Simulation summary

1. rhombohedral LaAlO3 (space group R-3c), Hf on Al's site next to N on O's site: HSE06 (remark: Hf_Al–N_O(+4) has rearranged away from the named sites; Hf_Al–N_O(+4) may not be converged) metastable charge-state transition level (4+/3+) referenced to the VBM 1.13 eV, metastable charge-state transition level (4+/3+) under the CBM 4.33 eV